Compound & Space group & Method & Formation energy [eV per atom] \\
\hline
tetragonal Ti2NiPt & P4mm & DFT (LDA) & -0.6 \\